## BaMgF4(010) [Cmc2_1]/MoSe2(0001) [P6_3/mmc]
r²SCAN+rVV10 results
work of separation: 0.304 J/m²
shortest distance across: 3.08 Å
interface dipole: 0.170 eV

## I4/mmm Hf3Te2(001) on Fm-3m Cu(110), fit 2
r²SCAN+rVV10 results
work of separation: 1.11 J/m²
shortest distance across: 2.63 Å
contact potential: -0.479 eV

## Mg(0001) [P6_3/mmc]/Sb2Se3(100) [Pnma]
r²SCAN+rVV10 results
remark: this method failed a lab check: work of separation
work of separation: 1.80 J/m²

## Ca3WO6(10-1) [P2_1/c]/BaSnO3(110) [Pm-3m]
r²SCAN+rVV10 results
work of separation: 2.75 J/m²
shortest distance across: 1.98 Å
interface dipole: -0.351 eV